With r2SCAN molecular dynamics, we obtain for one impact of a neutral 25 eV H atom on self-supported h-BN sheet one atomic layer thick (incident along the normal, on a line that passes 0.71 Å from B at the top and 0.73 Å from N at the top, slab at 0 K) (remark: one trajectory, not a mean) a shortest distance reached between the projectile and any boron atom of 0.76 Å, a shortest distance reached between the projectile and any nitrogen atom of 0.71 Å, a max. recoil KE of any B slab atom of 1.85 eV and a max. recoil KE of any N slab atom of 1.36 eV.